DFT results

Ni diffusion along the Σ9 (221)[1-10] STGB in fcc Cu | RPBE (remark: the same calculation in r2SCAN missed its lab check) | segregation energy referenced to the solute's lowest-energy site in bulk Cu (negative values favor segregation): 0.00 eV